Calculated properties

TaFeTe2 [P3m1], spins parallel
functional: PBEsol+SOC
net moment: 0.2 μB per atom